Computed values

the reaction H2* → 2 H* on Ru/Si-terminated CsCl-type RuSi(110) precovered with 14.4 Si per nm² (slab cell with a surface area of 0.97 nm²) was studied in harmonic transition-state theory on RPBE//rev-vdW-DF2, where its log10(kf/s⁻¹) at 200 °C equals -0.4, its log10(kf/s⁻¹) at 300 °C equals 1.3, its log10(kf/s⁻¹) at 400 °C equals 2.6 and its log10 of the reactive sticking probability at 300 °C equals -11.0. Within harmonic transition-state theory on optB88-vdW//rev-vdW-DF2, the reaction MoHCp(CO)3* + O* → MoHCp(CO)2* + CO2* on Mo(110) precovered with 11.4 O per nm² (1.75 nm² cell) (remark: the same calculation in rev-vdW-DF2 missed its lab check on clean surfaces' barriers; a bond is so stretched that an adsorbate may be little more than its pieces; it may split as it lands; the layer rearranges into a lower form than its reference; the layer has a lower arrangement that the search missed; the barrier may be far too high, as the path may not begin at the reactant's lowest pose; the layer rearranges into a higher form than its reference, and a lower one may exist; may be too fast, as any rise to the separated fragments isn't counted) is found to have a log10 of the forward rate coefficient in s⁻¹ per surface site at 200 °C, for unit coverages of the reactants of -15.2, a log10 of the forward rate coefficient in s⁻¹ per surface site at 300 °C, for unit coverages of the reactants of -10.2 and a log10 of the forward rate coefficient in s⁻¹ per surface site at 400 °C, for unit coverages of the reactants of -6.8. the reaction C2* → 2 C* on Al/Cu-terminated η2-CuAl(001) (axes b < c < a) was studied in harmonic transition-state theory on rev-vdW-DF2 (remark: this method missed its lab check on barriers; the surface itself rearranges), where its log10(kf/s⁻¹) at 200 °C equals -14.0, its log10(kf/s⁻¹) at 300 °C equals -9.3, its log10(kf/s⁻¹) at 400 °C equals -6.0 and its base-10 logarithm of the per-site reverse rate constant in s⁻¹ at 300 °C and unit coverages equals -2.9. Within harmonic transition-state theory on RPBE//rev-vdW-DF2, *Co(PF3) → *Co + *PF3 on CoSi2(110), Co/Si-terminated is found to have a log10(kf/s⁻¹) at 200 °C of 3.7, a log10(kf/s⁻¹) at 300 °C of 5.2, a log10(kf/s⁻¹) at 400 °C of 6.3 and a base-10 logarithm of the per-site reverse rate constant in s⁻¹ at 300 °C and unit coverages of 3.2. Within harmonic transition-state theory on RPBE//rev-vdW-DF2, the reaction Mo((CH3)3CN)2(N(CH3)2)2* → Mo((CH3)3CN)2(CH3NCH2)(N(CH3)2)* + H* on Si-terminated tetragonal MoSi2(112) precovered with 1.8 (CH3)3CN per nm² (slab cell with a surface area of 1.65 nm²) (remark: the surface itself rearranges; the barrier may be far too high, as the path may not begin at the reactant's lowest pose; only an estimate, as no saddle converged; may be too fast, as any rise to the separated fragments isn't counted; the reactant is unbound in this method, so this means little) is found to have a log10(kf/s⁻¹) at 200 °C of 6.7, a log10(kf/s⁻¹) at 300 °C of 7.9 and a log10(kf/s⁻¹) at 400 °C of 8.7. Within harmonic transition-state theory on r2SCAN+rVV10//rev-vdW-DF2, the reaction iPr-amd* → CH3CH(CH3)NC(CH3)NC(CH3)CH3* + H* on Al-terminated NiAl(100) (iPr-amd: N,N'-diisopropylacetamidinate) (remark: the same calculation in rev-vdW-DF2 missed its lab check on barriers) is found to have a log10(kf/s⁻¹) at 200 °C of 6.7, a log10(kf/s⁻¹) at 300 °C of 7.6, a log10(kf/s⁻¹) at 400 °C of 8.2 and a base-10 logarithm of the per-site reverse rate constant in s⁻¹ at 300 °C and unit coverages of 5.4. the reaction RhO(acac)* → RhO* + acac* on Rh(100) (acac: acetylacetonate) was studied in harmonic transition-state theory on rev-vdW-DF2 (remark: this method missed its lab check on barriers), where its log10(kf/s⁻¹) at 200 °C equals 5.4, its log10(kf/s⁻¹) at 300 °C equals 6.7, its log10(kf/s⁻¹) at 400 °C equals 7.6 and its base-10 logarithm of the per-site reverse rate constant in s⁻¹ at 300 °C and unit coverages equals 9.0. Within harmonic transition-state theory on RPBE//rev-vdW-DF2, PtF4(ads) → PtF3(ads) + F(ads) on the Pt(111) surface is found to have a log10(kf/s⁻¹) at 200 °C of 5.6, a log10(kf/s⁻¹) at 300 °C of 6.9, a log10(kf/s⁻¹) at 400 °C of 7.8 and a base-10 logarithm of the per-site reverse rate constant in s⁻¹ at 300 °C and unit coverages of 5.5. the reaction Co(acac)2* → Co(CH3C(O)CHC(CH2)O)(acac)* + H* on Co/Si-terminated CoSi(100) precovered with 20.5 Co per nm² (1.56 nm² cell, acac: acetylacetonate) was studied in harmonic transition-state theory on optB88-vdW//rev-vdW-DF2 (remark: the same calculation in rev-vdW-DF2 missed its lab check on clean surfaces' barriers; may be too fast, as any rise to the separated fragments isn't counted), where its log10(kf/s⁻¹) at 200 °C equals 8.3, its log10(kf/s⁻¹) at 300 °C equals 8.9, its log10(kf/s⁻¹) at 400 °C equals 9.4 and its log10 of the reactive sticking probability at 300 °C equals 0.0. the reaction Al(N(CH3)2)2(Me-amd)* → Al(N(CH3)2)(Me-amd)* + N(CH3)2* on Al-terminated Ni2Al3(10-11) (Me-amd: N,N'-dimethylacetamidinate) was studied in harmonic transition-state theory on optB88-vdW//rev-vdW-DF2 (remark: the same calculation in rev-vdW-DF2 missed its lab check on barriers; the barrier may be far too high, as the path may not begin at the reactant's lowest pose), where its log10(kf/s⁻¹) at 200 °C equals 5.2, its log10(kf/s⁻¹) at 300 °C equals 7.0, its log10(kf/s⁻¹) at 400 °C equals 8.3, its base-10 logarithm of the per-site reverse rate constant in s⁻¹ at 300 °C and unit coverages equals 2.8 and its log10 of the reactive sticking probability at 300 °C equals 0.0. Within harmonic transition-state theory on r2SCAN+rVV10//rev-vdW-DF2, the reaction Co(iPr-amd)* + O* → Co* + CH3CH(CH3)NC(CH3)(O)NCH(CH3)CH3* on Co(0001) (iPr-amd: N,N'-diisopropylacetamidinate) (remark: the same calculation in rev-vdW-DF2 missed its lab check on barriers; its magnetic state may differ from rev-vdW-DF2's; the path's real top is probably higher; only an estimate, as no saddle converged) is found to have a log10 of the forward rate coefficient in s⁻¹ per surface site at 200 °C, for unit coverages of the reactants of -8.8, a log10 of the forward rate coefficient in s⁻¹ per surface site at 300 °C, for unit coverages of the reactants of -5.2, a log10 of the forward rate coefficient in s⁻¹ per surface site at 400 °C, for unit coverages of the reactants of -2.7 and a base-10 logarithm of the per-site reverse rate constant in s⁻¹ at 300 °C and unit coverages of 4.5. the reaction Hf(NH3)Cp2Cl2* → HfCp2Cl2* + NH3* on Hf/N-terminated HfN(100) was studied in harmonic transition-state theory on RPBE//rev-vdW-DF2 (remark: only an estimate, as no saddle converged), where its log10(kf/s⁻¹) at 200 °C equals 13.0, its log10(kf/s⁻¹) at 300 °C equals 13.1, its log10(kf/s⁻¹) at 400 °C equals 13.1 and its base-10 logarithm of the per-site reverse rate constant in s⁻¹ at 300 °C and unit coverages equals 0.6. the dissociation of adsorbed CH3OH into adsorbed CH2OH and H on O-precovered Ru(10-15) (8.9 O atoms per nm²) (slab cell with a surface area of 1.35 nm²) was studied in harmonic transition-state theory on rev-vdW-DF2 (remark: this method missed its lab check on clean surfaces' barriers; the layer rearranges into a higher form than its reference, and a lower one may exist; the search may have missed a lower arrangement of the layer), where its log10(kf/s⁻¹) at 200 °C equals 3.2, its log10(kf/s⁻¹) at 300 °C equals 4.7, its log10(kf/s⁻¹) at 400 °C equals 5.8 and its base-10 logarithm of the per-site reverse rate constant in s⁻¹ at 300 °C and unit coverages equals 9.3. Within harmonic transition-state theory on rev-vdW-DF2, TiBr4(ads) → TiBr3(ads) + Br(ads) on Al3Ti(110) (Al termination, Al precoverage 17.1 nm⁻²) (slab cell with a surface area of 1.4 nm²) (remark: this method missed its lab check on clean surfaces' barriers; DFT didn't follow the whole path; may be too fast, as any rise to the separated fragments isn't counted) is found to have a log10(kf/s⁻¹) at 200 °C of 11.9, a log10(kf/s⁻¹) at 300 °C of 11.9, a log10(kf/s⁻¹) at 400 °C of 12.0 and a log10 of the reactive sticking probability at 300 °C of 0.0. the reaction ZrI4* + SiCl3* → ZrI3* + SiCl3I* on Si-terminated ZrSi2(021) (axes c < a < b) was studied in harmonic transition-state theory on optB88-vdW//rev-vdW-DF2 (remark: the same calculation in rev-vdW-DF2 missed its lab check on barriers; only an estimate, as no saddle converged), where its log10 of the forward rate coefficient in s⁻¹ per surface site at 200 °C, for unit coverages of the reactants equals 2.6, its log10 of the forward rate coefficient in s⁻¹ per surface site at 300 °C, for unit coverages of the reactants equals 4.3, its log10 of the forward rate coefficient in s⁻¹ per surface site at 400 °C, for unit coverages of the reactants equals 5.5 and its base-10 logarithm of the per-site reverse rate constant in s⁻¹ at 300 °C and unit coverages equals 12.4. the reaction Ir(EtCp)(CO)2* → Ir(cyclo[C(CHCH3)CHCHCHCH])(CO)2* + H* on Ir(111) precovered with 1.9 (EtCp) per nm² (1.61 nm² cell) was studied in harmonic transition-state theory on optB88-vdW//rev-vdW-DF2 (remark: the same calculation in rev-vdW-DF2 missed its lab check on clean surfaces' barriers; an adsorbate's ring lies on the surface, and has nearly left its metal; may be too fast, as any rise to the separated fragments isn't counted), where its log10(kf/s⁻¹) at 200 °C equals 9.9, its log10(kf/s⁻¹) at 300 °C equals 10.5 and its log10(kf/s⁻¹) at 400 °C equals 11.0.